An O atom (neighbours Ga at 1.84 Å (which has 4 O), Ga at 1.87 Å (4 O), Zn at 1.99 Å (3 O); 3.4 Å from the defect) at an O vacancy (charge +1; the missing O was bonded to 2 Ga and 2 Zn; nearest metals Zn at 1.8 Å, Zn at 1.8 Å, Ga at 2.1 Å, Ga at 2.4 Å and Ga at 3.5 Å) in amorphous ternary oxide containing gallium and zinc in a mole ratio of 2 to 1 was studied in LAK on r2SCAN geometries (remark: not checked against measurements; a learned potential made the glass; this form is never the stable one in HSE06), where its Fermi contact coupling A_iso of ¹⁷O equals -47.8 MHz, its principal ¹⁷O HFCC (smallest in magnitude) equals -40.4 MHz, its intermediate-magnitude principal value of the ¹⁷O hyperfine tensor equals -40.7 MHz and its ¹⁷O hyperfine principal value (largest in magnitude) equals -62.2 MHz.